Task: estimate the r²SCAN result for monoclinic Ti3Te4 in C2/m, No. 12.
Answer: saturation magnetization 0.26 T and degree of spin polarisation at the Fermi energy 93 %